HSE gives Ni9Cu2Ag [C2/m] (remark: doubtful) an energy of mixing from Ni3Cu and Ni3Ag in the R-3m structure of 1.899 meV/atom.